crystal & space group & case & theory & remark & result \\
\hline
ordered PbSn$_{2}$S$_{2}$Te$_{0.5}$Se$_{0.5}$ & Cm & superlattice period 1 + 1 & DFT (PBEsol) & - & hole mass (harmonic mean over directions) 0.201 m_e \\
YScTa$_{2}$Ir$_{4}$Sb$_{4}$ & P2$_{1}$ & superlattice period 2 + 2 & DFT (PBEsol) & doubtful: the result may have an error that comes from the set-up or the analysis & hole mass (harmonic mean over directions) 0.712 m_e \\
CsAuSe & Cmcm & - & DFT (PBEsol) & - & hole mass (harmonic mean over directions) 0.769 m_e \\
Y$_{2}$CuAgO$_{4}$ & P$\bar{3}$m1 & superlattice period 2 + 2 & DFT (r2SCAN) & doubtful & hole mass (harmonic mean over directions) 4.424 m_e \\
YLuBi$_{2}$O$_{8}$ & P$\bar{1}$ & superlattice period 2 + 2 & hybrid DFT (HSE06) & doubtful: the cell may not be fully relaxed & hole mass (harmonic mean over directions) 3.823 m_e \\
ordered PbSnTe$_{0.5}$S$_{0.5}$Se & Cm & superlattice period 1 + 1 & GLLB-SC & - & hole mass (harmonic mean over directions) 0.311 m_e \\
ordered RbIn$_{0.5}$Ga$_{0.5}$AsH & P3m1 & superlattice period 1 + 1 & optB88-vdW & doubtful: the gap is so narrow that the bands may be inverted & hole mass (harmonic mean over directions) 0.158 m_e \\
CaMg$_{2}$Sb$_{2}$ & I4/mmm & - & DFT (r2SCAN) & doubtful: the gap is so narrow that the bands may be inverted & hole mass (harmonic mean over directions) 0.294 m_e \\
Cd$_{4}$MgHgSe$_{4}$Te$_{2}$ & Pmm2 & superlattice period 1 + 1 & DFT (PBEsol) & doubtful: the gap is so narrow that the bands may be inverted & hole mass (harmonic mean over directions) 0.139 m_e \\
YLuTa$_{2}$S$_{8}$ & P2/m & superlattice period 1 + 1 & vdW-DF-cx & doubtful: the gap is so narrow that the bands may be inverted & hole mass (harmonic mean over directions) 0.281 m_e \\
ordered Hf$_{0.5}$Zr$_{0.5}$S$_{0.5}$Se$_{1.5}$ & Pm & - & OFR2 & - & hole mass (harmonic mean over directions) 0.420 m_e; median energy of the optical transitions 3.011 eV \\
ordered Sc$_{0.5}$In$_{0.5}$N & Pmm2 & superlattice period 3 + 3 & DFT (PBEsol) & - & hole mass (harmonic mean over directions) 0.556 m_e; shear modulus (Hill average) 47.00 GPa; Young's modulus (Hill average) 127.0 GPa; Poisson's ratio (Hill average) 0.351; longitudinal speed of sound in a polycrystal 6.237 km/s; transverse speed of sound in a polycrystal 2.991 km/s \\
Yb$_{4}$Bi$_{2}$O & I4/mmm & - & DFT (r2SCAN) & - & hole mass (harmonic mean over directions) 0.167 m_e \\
SrLiCuO$_{2}$ & P$\bar{4}$m2 & superlattice period 2 + 2 & optB88-vdW & - & hole mass (harmonic mean over directions) 1.169 m_e \\
ReGaSi & P4/nmm & - & DFT (r2SCAN) & doubtful & hole mass (harmonic mean over directions) 0.208 m_e \\
ordered Ga$_{0.5}$Al$_{0.25}$In$_{0.25}$P$_{0.25}$As$_{0.75}$ & Pmm2 & superlattice period 2 + 2 & DFT (PBEsol) & - & hole mass (harmonic mean over directions) 0.133 m_e \\
SrLaCuSTe$_{2}$ & Cmcm & - & DFT (PBEsol) & - & hole mass (harmonic mean over directions) 0.441 m_e \\
wolframite-type MgWO4 & P2/c & - & hybrid DFT (HSE06) & doubtful & hole mass (harmonic mean over directions) 2.358 m_e \\
MgCdZnHgSe4 & Pmm2 & 1 + 1 superlattice & hybrid DFT (HSE06) & - & hole mass (harmonic mean over directions) 0.328 m_e \\
ordered Ba$_{0.5}$Sr$_{0.5}$S$_{3}$ & Pc & superlattice period 2 + 2 & DFT (r2SCAN) & - & hole mass (harmonic mean over directions) 1.042 m_e \\
ordered LaTa$_{0.5}$Nb$_{0.5}$O$_{4}$ & Cm & superlattice period 1 + 1 & DFT (r2SCAN) & doubtful & hole mass (harmonic mean over directions) 2.615 m_e \\
ordered CaSi$_{0.5}$Ge$_{0.5}$O$_{3}$ & Fm$\bar{3}$m & superlattice period 1 + 1 & DFT (PBEsol) & - & hole mass (harmonic mean over directions) 0.878 m_e; shear modulus (Hill average) 141.6 GPa; Young's modulus (Hill average) 347.1 GPa; Poisson's ratio (Hill average) 0.226; longitudinal speed of sound in a polycrystal 9.218 km/s; transverse speed of sound in a polycrystal 5.485 km/s \\
CaZnBiH & P3m1 & - & DFT (r2SCAN) & - & hole mass (harmonic mean over directions) 0.111 m_e \\
AlGaN2 & P3m1 & 2 + 2 superlattice & DFT (PBEsol) & - & hole mass (harmonic mean over directions) 0.630 m_e; shear modulus (Hill average) 113.3 GPa; Young's modulus (Hill average) 284.9 GPa; Poisson's ratio (Hill average) 0.257; Vickers hardness (empirical estimate) 17.11 GPa; longitudinal speed of sound in a polycrystal 8.550 km/s \\
ZrSnSi$_{2}$O$_{8}$ & I$\bar{4}$ & superlattice period 1 + 1 & DFT (r2SCAN) & doubtful & hole mass (harmonic mean over directions) 1.706 m_e \\
magnesium carbodiimide & R$\bar{3}$m & - & hybrid DFT (HSE06) & - & hole mass (harmonic mean over directions) 1.108 m_e \\
CaAsH & R3m & - & DFT (PBEsol) & doubtful: the gap is so narrow that the bands may be inverted & hole mass (harmonic mean over directions) 0.225 m_e \\
ordered MgSi$_{0.5}$Ge$_{0.5}$O$_{3}$ & C2/m & superlattice period 1 + 1 & DFT (PBEsol) & doubtful & hole mass (harmonic mean over directions) 2.017 m_e \\
ordered Ba$_{0.5}$Ca$_{0.5}$Mg$_{2}$Sb$_{2}$ & Cmmm & superlattice period 1 + 1 & DFT (LDA) & doubtful: the gap is so narrow that the bands may be inverted & hole mass (harmonic mean over directions) 0.344 m_e \\
ordered Hg$_{0.5}$Zn$_{0.25}$Cd$_{0.25}$S & Pm & superlattice period 2 + 2 & DFT (PBEsol) & doubtful: the gap is so narrow that the bands may be inverted & hole mass (harmonic mean over directions) 0.125 m_e \\
LuHBr$_{2}$ & P6$_{3}$/mmc & - & TASK & - & hole mass (harmonic mean over directions) 1.440 m_e \\
ordered Cu$_{2}$GeTe$_{0.5}$S$_{0.5}$Se$_{2}$ & Cm & superlattice period 1 + 1 & rSCAN & doubtful: the gap is so narrow that the bands may be inverted & hole mass (harmonic mean over directions) 0.617 m_e \\